Simulation summary

- gas-phase ion-pair dissociation e⁻ + BOBr → BBr⁺ + O⁻ + e⁻: B2GP-PLYP-D3(BJ)//ωB97X-D3(BJ) (remark: not checked against measurements) 0 K thermochemical threshold energy 16.49 eV
- gas-phase ion-pair formation e⁻ + InH2(OSiMe3) → InH(OSiMe3)⁺ + H⁻ + e⁻: ωB97M-V//ωB97X-D3(BJ) (remark: not checked against measurements) 0 K thermochemical threshold energy 8.92 eV
- gas-phase dissociative electron attachment e⁻ + BH2(NMe2) → BH2 + NMe2⁻: B2GP-PLYP-D3(BJ)//ωB97X-D3(BJ) (remark: not checked against measurements) 0 K thermochemical threshold energy 5.14 eV
- the gas-phase dissociative ionization e⁻ + RhMeCl → RhMe + Cl⁺ + 2 e⁻: B2GP-PLYP-D3(BJ)//ωB97X-D3(BJ) (remark: not checked against measurements; a ground state's spin is unsure) 0 K thermochemical threshold energy 16.18 eV
- dissociative electron attachment to gas-phase AsCl2(NCO) yielding AsCl(NCO)⁻ + Cl: PBE0-D3(BJ)//ωB97X-D3(BJ) (remark: not checked against measurements) 0 K thermochemical threshold energy 1.43 eV
- CHBrI + F⁺ + 2e⁻ channel in the electron ionization of gas-phase CHFBrI: PBE0-D3(BJ)//ωB97X-D3(BJ) 0 K thermochemical threshold energy 21.83 eV
- gas-phase ion-pair formation e⁻ + BMe(NH3) → B(NH3)⁺ + CH3⁻ + e⁻: CCSD(T)//ωB97X-D3(BJ) (remark: not checked against measurements) 0 K thermochemical threshold energy 9.42 eV
- gas-phase dissociative electron attachment e⁻ + ZnMe(iPr) → Zn(iPr)⁻ + CH3: PBE0-D3(BJ)//ωB97X-D3(BJ) (remark: not checked against measurements) 0 K thermochemical threshold energy 2.16 eV
- gas-phase dissociative ionization e⁻ + SiCl2(OMe) → SiCl2⁺ + OCH3 + 2 e⁻: PBE0-D3(BJ)//ωB97X-D3(BJ) (remark: not checked against measurements) 0 K thermochemical threshold energy 12.46 eV
- gas-phase ion-pair dissociation e⁻ + HCOOH → HOCO⁺ + H⁻ + e⁻, parent molecule: formic acid: CCSD(T)//ωB97X-D3(BJ) (remark: not checked against measurements) 0 K thermochemical threshold energy 11.53 eV
- gas-phase dissociative electron attachment e⁻ + SbCl2(SMe) → SbCl(SMe) + Cl⁻: ωB97M-V//ωB97X-D3(BJ) (remark: not checked against measurements) 0 K thermochemical threshold energy -0.20 eV
- gas-phase dissociative electron attachment e⁻ + Fe(dmbd)(CO)2 → Fe(CO)2⁻ + dmbd, dmbd: 2,3-dimethylbutadiene: PBE0-D3(BJ)//ωB97X-D3(BJ) (remark: not checked against measurements; a ground state's spin is unsure) 0 K thermochemical threshold energy 1.03 eV